DFT results

Q: What does hybrid DFT (HSE06) give for Al3BiInP3 (space group P3m1, no. 156) (at 3 GPa)?
A: The softest optical mode frequency at q = 0 (negative if unstable) is 37.52 cm⁻¹.

Q: What does DFT (r2SCAN) give for ZrPdSi2 (space group R-3m)?
A: The softest optical mode frequency at q = 0 (negative if unstable) is 143.6 cm⁻¹, the e-ph resistivity at 300 K (I ∥ ab) is 25.77 uOhm cm, the 300 K lattice-scattering resistivity along c is 19.07 uOhm cm, the electron-phonon coupling strength λ is 0.289 and the electronic mean free path ℓ at 300 K is 12.23 nm.

Q: What does rigid-ion Morse (force field) give for Ba2GeO6Zr (space group P4/mmm, no. 123)?
A: The softest optical mode frequency at q = 0 (negative if unstable) is -150.3 cm⁻¹.

Q: What does SevenNet-0 (machine-learned potential) give for AgGe2SiP4 (space group Fmm2) (remark: doubtful: it relaxed to a cell whose proportions differ from the given one's by over 8%)?
A: The softest optical mode frequency at q = 0 (negative if unstable) is 46.12 cm⁻¹.